DFT results

Crystal & Case & Functional & Remark & Result \\
\hline
near-interface Ga vacancy, Al₂O₃ on As-terminated (001) In₀.₅Ga₀.₅As & 2.4 Å into the In0.5Ga0.5As from interface 2, the lower As-terminated (001) face of In0.5Ga0.5As against Al2O3, at a site bonded to 4 As & DFT (r2SCAN) & one site in one model; one charge is only metastable; the defect moves or rebonds away from this site; the same calculation in HSE06 missed its lab check & transition level above valence band of In0.5Ga0.5As (+1/0) 0.84 eV \\
In vacancy near the interface of pseudomorphic In₀.₅Ga₀.₅As on InP(001) & 0.8 Å into the InP from interface 1, at a site bonded to 2 As + 2 P & TASK & one site in one model; a metastable level in HSE06; the defect moves or rebonds away from this site; a broken-symmetry spin state; the same calculation in HSE06 missed its lab check & transition level above valence band of In0.5Ga0.5As (0/-1) 0.23 eV \\